Computed values

Compound  Space group  Functional  Remark  Magnetic moment [μ_B/atom]
Ti3Ge  I-4  DFT-r2SCAN  the magnetic order is undecided  0.00
Tl$_{2}$B$_{3}$N$_{3}$S  P321  r2SCAN+rVV10  -  0.00
TiCoGa4Al  P4/mmm  BEEF-vdW  -  0.00
copper zirconium sulfide (Cu$_{4}$ZrS$_{4}$)  I$\bar{4}$2m  r2SCAN+rVV10  -  0.00
TiGeTe  P4/nmm  DFT-r2SCAN  -  0.00
wurtzite AlSb  -  r2SCAN+rVV10  -  0.00
actinium palladium germanide (AcPdGe)  P6$_{3}$/mmc  DFT-r2SCAN  -  0.00
yttrium zirconium carbide (Y$_{2}$Zr$_{3}$C$_{4}$)  R$\bar{3}$m  DFT-r2SCAN  -  0.00